Computed values

- electron-impact ion-pair formation from gas-phase GaCl<sub>2</sub>(AsH<sub>3</sub>) producing GaCl<sub>2</sub>⁻ and AsH<sub>3</sub>⁺: CCSD(T)//ωB97X-D3(BJ) (remark: not checked against measurements) thermodynamic threshold energy at 0 K 6.92 eV
- dissociative electron capture by gaseous WF<sub>2</sub>(NH<sub>2</sub>) to form the WF<sub>2</sub>⁻ anion and neutral NH<sub>2</sub>: CCSD(T)//ωB97X-D3(BJ) (remark: not checked against measurements; a ground state's spin is unsure) thermodynamic threshold energy at 0 K 2.72 eV
- gas-phase dissociative ionization e⁻ + SiMe3(NEtMe) → SiMe3 + NEtMe⁺ (rearranged) + 2 e⁻: r²SCAN-D4//ωB97X-D3(BJ) (remark: not checked against measurements) thermodynamic threshold energy at 0 K 9.03 eV
- the gas-phase dissociative ionization e⁻ + RhF(OH) → Rh(OH) + F⁺ + 2 e⁻: B2GP-PLYP-D3(BJ)//ωB97X-D3(BJ) (remark: not checked against measurements) thermodynamic threshold energy at 0 K 21.72 eV
- polar dissociation of an isolated ReO<sub>2</sub>H molecule to ReO<sub>2</sub>⁺ and H⁻ by electron impact: r²SCAN-D4//ωB97X-D3(BJ) (remark: not checked against measurements; a ground state's spin is unsure) thermodynamic threshold energy at 0 K 11.78 eV
- gas-phase electron-impact dissociative ionization Co(CO)<sub>2</sub>(NO)(PH<sub>3</sub>) + e⁻ → NO⁺ + Co(CO)<sub>2</sub>(PH<sub>3</sub>) + 2e⁻: PBE0-D3(BJ)//ωB97X-D3(BJ) (remark: not checked against measurements) thermodynamic threshold energy at 0 K 11.53 eV
- gas-phase dissociative ionization e⁻ + MoO2Cl2(NMe3) → MoO2Cl2 + NMe3⁺ + 2 e⁻: PBE0-D3(BJ)//ωB97X-D3(BJ) (remark: not checked against measurements) thermodynamic threshold energy at 0 K 8.42 eV
- gas-phase dissociative electron attachment e⁻ + Ru(allyl)Cl(CO) → RuCl(CO)⁻ + allyl: PBE0-D3(BJ)//ωB97X-D3(BJ) (remark: not checked against measurements) thermodynamic threshold energy at 0 K 0.74 eV
- gas-phase dissociative electron attachment e⁻ + WF5(NHtBu) → WF4(NHtBu) + F⁻: ωB97M-V//ωB97X-D3(BJ) (remark: not checked against measurements) thermodynamic threshold energy at 0 K 0.92 eV
- gas-phase dissociative ionization e⁻ + MoO2Cl(NEt2) → MoO2Cl + NEt2⁺ (rearranged) + 2 e⁻: ωB97M-V//ωB97X-D3(BJ) (remark: not checked against measurements) thermodynamic threshold energy at 0 K 8.65 eV
- gas-phase dissociative electron attachment e⁻ + GeF4(OMe2) → GeF3(OMe2) + F⁻: ωB97M-V//ωB97X-D3(BJ) (remark: not checked against measurements) thermodynamic threshold energy at 0 K 1.86 eV
- gas-phase dissociative ionization e⁻ + NbCl4(NHMe) → NbCl3(NHMe)⁺ + Cl + 2 e⁻: ωB97M-V//ωB97X-D3(BJ) (remark: not checked against measurements) thermodynamic threshold energy at 0 K 10.23 eV
- gas-phase ion-pair formation e⁻ + YMe2(OH) → YMe(OH)⁺ + CH3⁻ + e⁻: PBE0-D3(BJ)//ωB97X-D3(BJ) (remark: not checked against measurements) thermodynamic threshold energy at 0 K 8.39 eV
- process e⁻ + As(NH<sub>2</sub>) → As⁻ + NH<sub>2</sub> (DEA, gas phase): ωB97M-V//ωB97X-D3(BJ) (remark: not checked against measurements; a ground state's spin is unsure) thermodynamic threshold energy at 0 K 1.85 eV
- gas-phase electron-impact dissociative ionization e + IrF<sub>3</sub>(NH<sub>2</sub>) → IrF<sub>2</sub>(NH<sub>2</sub>)⁺ + F + 2e: PBE0-D3(BJ)//ωB97X-D3(BJ) (remark: not checked against measurements) thermodynamic threshold energy at 0 K 12.53 eV
- gas-phase ion-pair formation e⁻ + SiMe3(CF3) → SiMe2(CF3)⁺ + CH3⁻ + e⁻: r²SCAN-D4//ωB97X-D3(BJ) (remark: not checked against measurements) thermodynamic threshold energy at 0 K 11.15 eV